DFT results

crystal  space group  functional  remark  CBM effective mass [mₑ]
cubic ZrCe$_{3}$O$_{8}$  #221  r²SCAN  doubtful  6.14
monoclinic ordered In$_{0.5}$Ga$_{0.5}$Se  #12  RPBE+D3  -  0.19
cubic In$_{4}$ZnMgO$_{8}$  #216  LDA  -  0.22
triclinic SnSi$_{3}$SSe$_{7}$  #1  PBEsol  -  1.16